TDMAHf/Ni(100) adsorption system (bare surface), undissociated, 1.04 molecules/nm² / r2SCAN+rVV10 / closest bonding distance of adsorbate Hf to surface Ni 2.56 angstrom / closest bonding distance of adsorbate N to surface Ni 2.01 angstrom / largest adsorption-induced change in Hf-N bond length 0.189 angstrom / largest adsorption-induced change in C-H bond length 0.033 angstrom / largest adsorption-induced change in C-N bond length 0.024 angstrom